## monoclinic Sm2LaTl3Te6 (C2/m)
r2SCAN+rVV10 results
average volume per atom: 35.8 Å^3/atom